{"compound": "cubic Hf1 Zn1", "space_group": "No. 221", "method": "PBEsol", "magnetization M [μB/atom]": 0.00}